Simulation summary

crystal, space group, system, method, remark, result
substitutional Nb on the W site in amorphous Ru46W28N26, -, averaged over sites, r²SCAN, a learned potential made the glass, Bader charge on the Nb atom 1.67 e; volume enclosed by the zero-flux surfaces around Nb 11.9 Å^3; magnetic moment on Nb 0 μB; separation of the niobium atom from its closest neighbor 2.05 Å
PtAl2, "Fm-3m, no. 225", Nb replacing Pt, r²SCAN, -, Bader charge on Nb -0.87 e; magnetic moment on the Nb atom 0 μB; relaxation volume 5.2 Å^3; d_min(Nb-Al) 2.63 Å
NiSi2, "Fm-3m, no. 225", Nb replacing Ni, r²SCAN, -, Bader charge on Nb 0.54 e; magnetic moment on the Nb atom 0.58 μB; relaxation volume 15.8 Å^3; d_min(Nb-Si) 2.49 Å